{"compound": "VPt6Pd", "space_group": "P4/mmm", "system": "neutral V-on-Pd antisite, 32-atom cell, from the pure elements", "method": "GGA-PBEsol", "formation enthalpy [eV]": -1.47}